Calculated properties

At the r2SCAN level, hexagonal PbRhSc₃Y₃Si (No. 174) shows a mixing energy relative to Y₃Sc₃RhSi₂ and Y₃Sc₃RhPb₂ in the P6̄2m structure of 5.662 meV per atom.